C on Si's site near the interface of nitrided SiO2 on the polar faces of 4H-SiC, 0.7 Å into the 4H-SiC from interface 1, the Si face, (0001), of 4H-SiC against nitrided SiO2, at a site bonded to 3 C + 1 N
functional: DFT-HSE06
remark: one site in one model; this method missed its lab check
+1/0 CTL referenced to the 4H-SiC VBM: 0.36 eV
+1/0 transition level below the CBM of 4H-SiC: 2.77 eV
+1/0 trap level above the valence band edge of amorphous SiO2: 2.91 eV
E_CBM(a-SiO2) − ε(+1/0): 4.56 eV
0/-2 CTL referenced to the 4H-SiC VBM: 3.12 eV
0/-2 transition level below the CBM of 4H-SiC: 0.02 eV